With r2SCAN meta-GGA, we obtain for an In atom (bonded to 5 O; 3.51 Å from the defect) at interstitial H (charge -1; as a hydroxyl; nearest metals In at 2.5 Å, In at 2.5 Å, In at 2.7 Å, Zn at 2.8 Å and Zn at 2.8 Å) in a-InGaZnO4 (cooling rate 3 K/ps) (remark: not checked against measurements; a learned potential made the glass; it may ionize in a larger cell; metals trap two of the electrons, and in HSE06 such forms are almost never as stable as charge +1; includes a lasting rearrangement of the glass; without the cell's charged background, about 0.2 eV higher per unit of positive charge; with the core hole its sign may differ) an initial-state In 1s binding-energy shift (relative to its element's mean in the defect-free film) of 0.03 eV and an initial-state In 1s binding-energy shift (relative to the same atom without the defect) of 0.16 eV.